DFT results

r²SCAN+rVV10 predicts that a free-standing (001) film of 12 cation layers cut from polar orthorhombic (Pca21) Hf0.5Zr0.5O2 (polar axis c, Hf and Zr in alternate planes, 1×2 cell, with 1 × (O²⁻ added on the positive face and O²⁻ taken off on the negative face) per 53 Å² cell) (remark: not checked against measurements; the k-mesh can miss a band edge) has an IE (positive polar face) of 7.44 eV, an ionization potential of the negatively polarized surface of 7.62 eV, a χ (P⁺ surface) of 3.58 eV, an electron affinity χ of the negatively poled surface of 3.76 eV and a computed band gap (counting any surface states) of 3.86 eV.
HSE06 on r²SCAN+rVV10 geometries gives a free-standing ZrO2 slab (parent phase: antipolar orthorhombic Pbca, orientation: (100), cation layers: 3) (indexed on a 10.1 × 5.3 × 5.1 Å cell, bare) (remark: this method missed its lab check; it may have no barrier to the lower form; only metastable; the k-mesh can miss a band edge) a bulk-referenced ionization potential on the side with the higher vacuum level of 8.70 eV and an ionization energy from the bulk VBM at the surface with the lower vacuum level of 8.33 eV.
r²SCAN+rVV10 gives a free-standing (101) film of 12 cation layers cut from non-polar orthorhombic (Pbcn) HfO2 (indexed on a 4.9 × 5.7 × 5.2 Å cell, bare) (remark: the same calculation in HSE06 missed its lab check; the k-mesh can miss a band edge) a bulk-referenced ionization potential (average of the two surfaces) of 7.27 eV.